Simulation summary

Q: What does r2SCAN give for Ta3Ge5Si (C2) (remark: doubtful: it includes the strain energy of another functional's geometry)?
A: The ΔEf is -0.22 eV/atom.

Task: estimate the HSE06+D3(BJ) result for the neutral zinc self-interstitial (Zn_{i}) in MgCd2ZnS2O2 (Amm2) (32 atoms per supercell).
Answer: calculated widest band gap in the vicinity of the Fermi level 1.274 eV and calculated HOMO-LUMO gap 0.526 eV

Task: estimate the PBE result for the (010) facet of titanium tantalum germanide (TiTaGe2) (Amm2) (thickness t = 4.5 Å).
Answer: E_vac − EF 3.60 eV

Q: What does PBE give for Ni2Cu3Al5 (P4/mmm)?
A: The volume is 12.8 Å³/atom.